DFT results

When CsNaF2 [R-3m] is calculated with DFT (LDA), the conduction-band effective mass is 0.62 m_e.
When Li₂S₃ (lithium trisulfide) [Cmc2₁] is calculated with DFT-PBEsol, the conduction-band effective mass is 0.60 m_e.
When Sc4GaN5 [C2/m] (+1% biaxial strain in the (100) plane) is calculated with DFT-PBE, the conduction-band effective mass is 0.32 m_e.
When ordered W₀.₂₅Mo₀.₇₅S₂ [Pmm2] ((010) in-plane biaxial strain of -0.75%) is calculated with r2SCAN+D3(BJ) (remark: doubtful), the conduction-band effective mass is 0.68 m_e.
When CsBiF₄ [R3̄m] (pressure: 3 GPa) is calculated with DFT (LDA), the conduction-band effective mass is 1.24 m_e.
When CsBaI₃ [Pm3̄m] is calculated with TPSS, the conduction-band effective mass is 0.40 m_e.
We ran DFT-PBE on Sr₂ZrSnO₆ [I4/m] and found that its conduction-band effective mass is 0.47 m_e.
When ordered In₀.₅Ga₁.₅O₃ [Cm] is calculated with PBEsol+D3(BJ), the conduction-band effective mass is 0.20 m_e.